PBEsol predicts that Au₃Co₂Ti₃(101̄0) surface in P6̄2m (17.6 Å film) has a density of states within about 0.2 eV of the Fermi level of 0.888 states/eV per atom.
PBEsol+SOC gives Co₂Ir in C2/m a net magnetic moment of 1.02 μB per atom.
r2SCAN predicts that Ge₂PdY(001) surface in Cmcm (4.3 Å film) has a surface energy of 1.05 J/m².
r2SCAN predicts that a neutral Ag vacancy defect (Vac_Ag) (site 2 of 2) in silver tetraiodomercurate in I4̄ (35-atom cell, from the pure elements) has a formation energy of 1.05 eV.
HSE06 gives cubic zirconium vanadate in Pa3̄ a calculated widest gap near the Fermi level of 4.051 eV and a calculated gap between filled and empty levels of 4.051 eV. Experimentally, ZrV2O7 (Pa-3) has an optical gap of 2.05 eV (ceramic, 298 K, UV-vis absorption).
PBEsol+SOC predicts that the (11-20) surface of Tl2MnSnCl6 in R-3 (3.7 Å film) (remark: not the ground state) has a largest spin moment on one atom of 4.370 μB and a largest orbital moment on one atom, in size of 0.006 μB.
HSE06 predicts that NP₇Sn₄ in R3 (remark: doubtful: it includes the strain energy of another functional's geometry) has a formation energy of 0.13 eV per atom.
PBEsol predicts that strontium tungstate(010) surface in P2/c (5.8 Å film) has a surface energy of 0.44 J/m².